| compound | functional | remark | smallest bond length between Mo of the adsorbate and Si of the surface [angstrom] | d_min(Mo_ads-Mo_surf) [angstrom] | smallest bond length between Cl of the adsorbate and Si of the surface [angstrom] | max. Mo-Cl bond length (adsorbate) [angstrom] | d(Mo–O) in the adsorbate [angstrom] |
|---|---|---|---|---|---|---|---|
| MoOCl₄ adsorbed on Si-terminated t-MoSi₂(112) | rev-vdW-DF2 | the surface itself rearranges | 2.65 | 3.44 | 2.17 | 2.77 | 1.68 |